Calculated properties

* the aqueous oxidation of the Si-Si bond of SiH2(OH)-SiH2SiH3 (a cluster model of silicon) by HO2⁻, 3 further explicit waters, etchant at 1 mol/L, multistep oxidation: PBE0-D3(BJ)/SMD//B3LYP-D4 (remark: this method missed its lab check; the change with temperature is unreliable) lg(k/s⁻¹) per bond from Eyring theory at 80 °C and c(etchant) = 1 mol/L 8.1
* H3PO4-mediated Si–N bond cleavage in the Si(NH2)3-NHSiH3 cluster model of SiN_x in water, 3 additional explicit H₂O, etchant at 1 mol L⁻¹, associative reaction path: PBE0-D3(BJ)/SMD//B3LYP-D4 (remark: this method missed its lab check; the change with temperature is unreliable; probably overstates the barrier, as another protonated group would leave first; ωB97M-V's Si-N barriers are far below those from measured etch rates) lg(k/s⁻¹) per bond from Eyring theory at 80 °C and c(etchant) = 1 mol/L 6.0, lg(k/s⁻¹) per bond from Eyring theory at 160 °C and c(etchant) = 1 mol/L 7.1
* aqueous cleavage of the Si-F bond of Si(OSiH3)3-F (a cluster model of fluorinated SiO2) by water (helped by F⁻), 3 additional explicit H₂O, etchant at 1 mol L⁻¹, associative reaction path: r²SCAN-D4/SMD//B3LYP-D4 (remark: this method missed its lab check; the change with temperature is unreliable) lg(k/s⁻¹) per bond from Eyring theory at 80 °C and c(etchant) = 1 mol/L 3.8
* aqueous cleavage of the Sn-O bond of Sn(CH3)(OH)2-OSn(OH)2CH3 (a cluster model of a tin-oxo resist) by H2PO4⁻, 3 additional explicit H₂O, etchant at 1 mol L⁻¹, path starting with binding of the new group at the metal center: LC-ωPBE-D3(BJ)/SMD//B3LYP-D4 (remark: this method missed its lab check; the change with temperature is unreliable; the metal has fewer neighbors than in many solids, so may react far more easily than its film; the metal may hold too few waters; ωB97M-V's barriers on metals are below measured ones; forms with a further bridge, which can be much lower, were left out) lg(k/s⁻¹) per bond from Eyring theory at 80 °C and c(etchant) = 1 mol/L 7.4, lg(k/s⁻¹) per bond from Eyring theory at 160 °C and c(etchant) = 1 mol/L 8.5